Calculated properties

Formula; Symmetry; System; Theory; Remark; Top optical phonon [cm⁻¹]
RbCdF3; #221; using the CsCdF3 cell parameters; SevenNet-0 (machine-learned potential); without LO-TO splitting; 322